Calculated properties

DFT-HSE06 gives V_O with added H near the a-Al2O3/a-InGa3Zn2O8 interface (distance from interface 1 into the amorphous Al2O3: 0.7 Å) (remark: one site in one model; includes a wider rearrangement of the stack; not checked against measurements) a binding energy (positive if bound) relative to a free H atom (charge +1 before and after) of 4.14 eV.
DFT-HSE06 predicts that V_O with added H near the a-Al2O3/a-InGaZn4O7 interface (distance from interface 1 into the amorphous Al2O3: 0.7 Å) (remark: one site in one model; includes a wider rearrangement of the stack; a lower structure may be missing; the passivant doesn't stay bonded at the defect; its depth differs with its charge; not checked against measurements) has a binding energy (positive if bound) relative to a free H atom (charge +2 before and after) of 0.90 eV, a binding energy (positive if bound) relative to a free H atom (Fermi level at the VBM of amorphous InGaZn4O7) of 5.56 eV, a binding energy (positive if bound) relative to a free H atom (Fermi level at mid-gap of amorphous InGaZn4O7) of 4.33 eV and a binding energy (positive if bound) relative to a free H atom (Fermi level at the CBM of amorphous InGaZn4O7) of 3.09 eV.
DFT-HSE06 gives N_O+H near the a-SiO2/a-InGaZnO4 interface (model 2) (distance from interface 1 into the amorphous InGaZnO4: 1.5 Å) (remark: one site in one model; the passivant doesn't stay bonded at the defect; includes a wider rearrangement of the stack; an unsure charge correction; its depth differs with its charge; not checked against measurements) a binding energy (positive if bound) relative to a free H atom (charge +2 before and after) of 4.06 eV.
HISS gives V_O with added H near the a-Al2O3/a-In3GaZn2O8 interface (distance from interface 1 into the amorphous In3GaZn2O8: 1.3 Å) (remark: one site in one model; a nearby site is lower; a lower state of another sort isn't counted; a lower structure may be missing; the passivant doesn't stay bonded at the defect; includes a wider rearrangement of the stack; not checked against measurements) a binding energy (positive if bound) relative to a free H atom (Fermi level at the VBM of amorphous In3GaZn2O8) of 6.06 eV, a binding energy (positive if bound) relative to a free H atom (Fermi level at mid-gap of amorphous In3GaZn2O8) of 4.47 eV and a binding energy (positive if bound) relative to a free H atom (Fermi level at the CBM of amorphous In3GaZn2O8) of 2.87 eV.